First-principles data

Zn₂EuCSe [P3m1], under biaxial strain of -3% in the (0001) plane / GGA-PBE / unit cell dimension a: 3.747 Å / c-axis lattice parameter: 7.215 Å / ρ_calc: 7.074 g cm⁻³ / average nearest-neighbor distance: 2.316 Å / shortest center-to-vertex distance in the Zn coordination polyhedron: 2.076 Å / d_max from Zn to its first coordination shell: 2.200 Å
Ag3Zn3Sn2 [Pmm2], +2.25% shear strain between [010] and [001] / GGA-PBE / average nearest-neighbor distance: 2.828 Å / shortest center-to-vertex distance in the Ag coordination polyhedron: 2.740 Å / d_max from Ag to its first coordination shell: 3.346 Å